Computed values

When substitutional Ta on the Y site in beta-Y$_2$Si$_2$O$_7$ in C2/m (on 1 of 6 sublattice sites) is calculated with DFT (r2SCAN), the total spin moment per cell is 2 μB and the maximum spin magnetic moment on a single atom is 1.025 μB.
When vanadium incorporated on the Mo sublattice in MoPO4 in Cmcm (substituted fraction x = 1/8) is calculated with DFT (r2SCAN) (remark: not the ground state), the total spin moment per cell is 23 μB and the maximum spin magnetic moment on a single atom is 1.984 μB.
When a neutral O monovacancy (site 1 of 3) in langasite Ba$_3$Fe$_3$Si$_2$TaO$_{14}$ (46-atom host supercell) is calculated with DFT (r2SCAN) (remark: not the ground state), the total spin moment per cell is 30 μB and the maximum spin magnetic moment on a single atom is 3.872 μB.
When substitutional Fe on the Al site (next to 2 As and 2 P) in ordered In$_{0.75}$Al$_{0.25}$P$_{0.625}$As$_{0.375}$ in P1 (on 1 of 4 sublattice sites) is calculated with DFT-PBEsol (remark: doubtful: the moment doesn't fit the electron count, so bands are partly filled on this k-mesh), the total spin moment per cell is 4.709 μB and the maximum spin magnetic moment on a single atom is 3.208 μB.
We ran DFT (r2SCAN) on substitutional Pt on the Pd site (next to 5 Mn and 9 Pd) in Mn$_2$Pd$_3$ in I4/mmm (6.67% Pt-doped) (remark: not the ground state) and found that its total spin moment per cell is 46.45 μB and its maximum spin magnetic moment on a single atom is 4.217 μB.
When substitutional Te on the Bi site in Cs$_2$AuBi in Cmcm (on 1 of 8 sublattice sites) is calculated with r2SCAN+rVV10 (remark: doubtful: the moment doesn't fit the electron count, so bands are partly filled on this k-mesh), the total spin moment per cell is 0.750 μB and the maximum spin magnetic moment on a single atom is 0.069 μB.
When substitutional As on the O site (next to 4 Ba and 2 Sr) in ordered Ba$_{0.8}$Sr$_{0.2}$O in I4/m (on 1 of 20 sublattice sites) is calculated with DFT (r2SCAN), the total spin moment per cell is 0.997 μB and the maximum spin magnetic moment on a single atom is 0.333 μB.
When substitutional Ta on the Cu site in rhombohedral ScCuO$_2$ (on 1 of 7 sublattice sites) is calculated with MS-PBEl, the total spin moment per cell is 2 μB and the maximum spin magnetic moment on a single atom is 0.887 μB.